{"formula": "hydroxylated wz-ZnO(0001) (5.6 μ-OH nm⁻²)", "case": "surface Zn atom (bonded to 3 O, and to N of the adsorbate; 1.3 Å below the adsorbate-free surface's top heavy atom) beside reacted trisilylamine (split into H8NSi3 (on O and Zn) and H (on Zn)), adsorbate coverage of 0.92 per nm²", "xc": "r2SCAN ΔSCF on r2SCAN+rVV10 geometries", "remark": "its lab check passed, but had no case like this; the slab has an unscreened polarization field; the slab's own field lowers the top's lines by roughly 0.2 eV against the substrate's; other products may be lower", "core-level Zn 2p3/2 binding-energy shift (relative to the substrate's own line) [eV]": 0.42, "initial-state part of the Zn 2p3/2 shift (relative to the substrate's own line) [eV]": 0.42}